Computed values

formula & case & theory & result \\
\hline
TS2 of Si–Ge bond oxidation by H$_2$O$_2$(aq), SiH$_2$(GeH$_3$)–GeH$_3$ model cluster of SiGe & 2 further explicit waters, etchant at 1 mol/L, multistep oxidation; at this point: Ge-O forms, Si-Ge breaks, O-O breaks and H transfer & ωB97M-V/SMD//B3LYP-D4 & Wiberg bond order (WBO) of the silicon–germanium bond to the leaving group 0.75; IAO net charge q(Si) of the central atom 0.64 e; IAO charge on the leaving Ge 0.17 e \\
the second transition state in the aqueous cleavage of the Si-Ge bond of Si(GeH3)2(OH)-GeH3 (a cluster model of SiGe) by F⁻ with NH4⁺ & 3 further explicit waters, etchant at 1 mol/L, its parts already together, associative path; at this point: Si-Ge breaks & ωB97M-V/SMD//B3LYP-D4 & Wiberg bond order (WBO) of the silicon–germanium bond to the leaving group 0.32; IAO net charge q(Si) of the central atom 1.08 e; IAO charge on the leaving Ge -0.24 e \\
first intermediate in the aqueous oxidation of the Si-Ge bond of Si(OH)3-Ge(SiH3)3 (a cluster model of SiGe) by HO2⁻ & 3 further explicit waters, etchant at 1 mol/L, multistep oxidation; at this point: adduct & ωB97M-V/SMD//B3LYP-D4 & Wiberg bond order (WBO) of the silicon–germanium bond to the leaving group 0.75; IAO net charge q(Si) of the central atom 1.59 e; IAO charge on the leaving Ge -0.37 e \\
TS2 (SiF$_3$-Ge(SiH$_3$)$_3$ + HF, Si–Ge cleavage, SiGe cluster model, aq.) & 3 further explicit waters, etchant at 1 mol/L, associative path; at this point: Si-Ge breaks & ωB97M-V/SMD//B3LYP-D4 & Wiberg bond order (WBO) of the silicon–germanium bond to the leaving group 0.18; IAO net charge q(Si) of the central atom 2.12 e; IAO charge on the leaving Ge -0.62 e \\
first transition state in the aqueous oxidation of the Si-Ge bond of SiH2(OH)-GeH3 (a cluster model of SiGe) by peracetic acid with HF & 3 further explicit waters, etchant at 1 mol/L, its parts already together, multistep oxidation; at this point: Si-F forms and 5 H transfers & ωB97M-V/SMD//B3LYP-D4 & Wiberg bond order (WBO) of the silicon–germanium bond to the leaving group 0.93; IAO net charge q(Si) of the central atom 0.95 e; IAO charge on the leaving Ge 0.13 e; Wiberg bond order of the Si–F bond being formed 0.37 \\